## the gas-phase oxidative addition RhH(CO)3 + HF → RhH2F(CO)3
ωB97X-D3(BJ) results
Hirshfeld charge on the Rh in the first reactant: 0.07 e
F-H distance (reacting bond in the second reactant): 0.93 Å
F-H Mayer bond order (reacting bond in the second reactant): 0.97
Hirshfeld charge on the F in the second reactant: -0.22 e

## RhH(CO)₃ + GeH₄ → RhH₂(GeH₃)(CO)₃ (gas phase, oxidative addition)
ωB97X-D3(BJ) results
Hirshfeld charge on the Rh in the first reactant: 0.07 e
Ge-H distance (reacting bond in the second reactant): 1.53 Å
Ge-H Mayer bond order (reacting bond in the second reactant): 0.96
Hirshfeld charge on the Ge in the second reactant: 0.24 e

## the gas-phase oxidative addition RhCp + Cl2 → RhCpCl2
ωB97X-D3(BJ) results
Hirshfeld charge on the Rh in the first reactant: 0.23 e
Cl-Cl distance (reacting bond in the second reactant): 1.98 Å
Cl-Cl Mayer bond order (reacting bond in the second reactant): 1.10
Hirshfeld charge on the Cl at the reaction site in the second reactant: 0 e